Computed values

An O–O defect pair (O_i–O_i) in monoclinic HfO2 [P21/c, #14] (charge +1, spin 1/2, about C1 symmetry, nucleus: O with 1 O at 1.37 Å and 3 Hf at 2.21 to 2.82 Å, part of the defect and with the most spin) was studied in HSE06, where its ¹⁷O HFC principal value Aii (lowest in magnitude) equals 58.4 MHz, its ¹⁷O A-tensor eigenvalue of intermediate magnitude equals 59.7 MHz, its largest-magnitude principal value of the ¹⁷O hyperfine tensor equals -259 MHz and its core-polarisation term of the isotropic ¹⁷O HFCC equals 91.6 MHz.